- Li4Pd3Cu2 (P-1): r²SCAN bulk modulus K 84 GPa
- langasite-type Ca3Ga3TaSi2O14: r²SCAN crystallographic density Dx 4.63 g cm⁻³, energy above the lowest-energy combination of other phases 4 meV/atom, crystal binding energy relative to isolated atoms 6.03 eV atom⁻¹; vs experimental value: density 4.63 g/cm³ (langasite type, single crystal, 298 K)
- Ti5CN4 (R-3m): r²SCAN mean atomic volume 9.6 Å³ per atom
- L12 ZrAl3 (#221): r²SCAN minimum over directions of the phonon-limited resistivity ρ at room temperature (r2SCAN, with SOC correction if any) 9.93 micro-ohm cm
- PbIn2Te2Se2 (0 0 1) (#66): r2SCAN+rVV10 γ_surf 0.28 J/m²
- ScMg2Rh3 (#123), spin-orbit: if heavy: r²SCAN electrical resistivity due to phonon scattering at room temperature along the least resistive direction 4.29 micro-ohm cm, ratio of the resistivity along the least conductive direction to that along the most conductive 1.05, phonon-limited resistivity at 77 K from the Ziman formula (r2SCAN, including any spin-orbit correction) 0.71 micro-ohm cm, r2SCAN phonon-limited temperature coefficient of resistivity α at room temperature with any correction for spin-orbit coupling 0.363 % per K, Drude relaxation time at room temperature (r2SCAN, with any spin-orbit correction) 30.5 fs, Drude plasma energy at the r2SCAN level, with any correction for the spin-orbit interaction 6.02 eV
- Ba2LaO3 (#71): isotropic Eliashberg theory in r2SCAN superconducting Tc within the isotropic approximation to Eliashberg theory 0.6 K
- K3NbO4 (#121): HSE06 calculated E_gap 5.06 eV